Simulation summary

Formula & Symmetry & Functional & G-modulus [GPa] & Young modulus [GPa] \\
\hline
MoZr5N6 & #12 & r2SCAN meta-GGA & 141 & 360 \\
Co2Dy2I & #194 & r2SCAN meta-GGA & 31 & 80 \\
Al8As7N & #216 & r2SCAN meta-GGA & 48 & 121 \\
InPd3Sr2 & #166 & r²SCAN+rVV10 & 30 & 81 \\
PrLu8Y7O32 & #8 & r2SCAN meta-GGA & 66 & 174 \\
Co3MnB4 & #6 & r2SCAN meta-GGA & 143 & 363 \\
Mn5GeSi2 & #38 & r²SCAN+rVV10 & 83 & 209 \\
Mg2Ru5B4 & Pbam & r2SCAN meta-GGA & 129 & 329 \\
WMo7 & R-3m & r2SCAN meta-GGA & 129 & 334 \\
Zn5NiZr & #123 & r2SCAN meta-GGA & 55 & 142 \\
Cs3Te2S & #189 & r²SCAN+rVV10 & 5 & 14 \\
BiSbTe & #156 & r²SCAN+rVV10 & 22 & 56 \\
W8Al7MnO32 & #8 & r²SCAN+U & 118 & 299 \\
TiSb3C8N8H20F24 & P1 & r²SCAN+rVV10 & 9 & 22 \\
delafossite CuAlO2 & R-3m & r2SCAN meta-GGA & 89 & 230 \\
AlCo2Y2 & #71 & r²SCAN+rVV10 & 32 & 86 \\